Computed values

Crystal  Symmetry  Functional  Theoretical band gap [eV]
tetragonal CdSTe$_{4}$Zn$_{4}$  I$\bar{4}$, no. 82  r²SCAN  1.65